Calculated properties

Calculations on a Ga atom (bonded to 4 O at 1.85 to 1.93 Å) in amorphous In-Ga-Zn oxide (In:Ga:Zn = 5:1:3) (defect-free, quenched sample 2) with r2SCAN with semicore states (remark: such values missed their lab check; a learned potential made the glass) yield a gallium-71 quadrupolar coupling C_Q of -11.5 MHz. Calculations on the bond scission step c-[C(CCH)CCHCHCHCH]* → c-[C(C)CCHCHCHCH]* + CH* on Mo(110) with RPBE//rev-vdW-DF2 (remark: not checked against measurements) yield a ΔE_r (each adsorbed species calculated separately) of -0.06 eV. Calculations on the gas-phase reaction PhEt → cyclo[C(CH2)CHCHCHCHCH] + CH3 (PhEt: ethylbenzene) with a collision-limit estimate on ωB97M(2)//PBE0-D3(BJ) with Lindemann falloff (remark: not checked against measurements) yield a log10(k_max / s⁻¹) at 300 °C in 100 Pa N2, with k_max an upper bound on the rate constant of -11.9. Calculations on AlClI2 on the Al/Ni-terminated (110) surface of NiAl with rev-vdW-DF2 (remark: a pose with a barely broken bond is lower; some starts fell apart, so it may be short-lived) yield a ZPE change on adsorption of 0.01 eV, a net Bader charge of the adsorbate of -0.03 e, a ΔWF on adsorption, 0.94 nm² per adsorbate of 0.15 eV and a maximum harmonic vibrational wavenumber of the adsorbate of 416 cm⁻¹. Calculations on the gas-phase DEA reaction SeOCl2 + e⁻ → SeCl2 + O⁻ with B2GP-PLYP-D3(BJ)//ωB97X-D3(BJ) (remark: not checked against measurements) yield a thermochemical threshold E_th(0 K) of 2.29 eV. With PW6B95-D3(BJ)//ωB97X-D3(BJ), we obtain for the reactant complex of the gas-phase ligand exchange IrCp(CO)2 + AlH3 → IrH(CO)2 + AlH2Cp (singlet spin state) (remark: not checked against measurements) a H(298 K) − ΣH(free reactants, 298 K) of -79.4 kJ mol⁻¹. With r2SCAN+rVV10, we obtain for wurtzite AlN with Y on 33.3% of the cation sites ((0001) film at +3% biaxial strain, one quasi-random Al32Y16N48 cell) (remark: this method missed its lab check) a thickness-extensional coupling factor squared, k_t² of 19.3 %. Calculations on B on C's site in 4H-SiC (space group P63mc) (on the quasi-cubic site of C, net spin 1 μB at charge 0 and 0 μB at charge -1) with HISS yield a ΔQ (0/-1) of 0.83 amu^½ Å and a maximum atomic displacement between charge states 0 and -1 of 0.08 Å.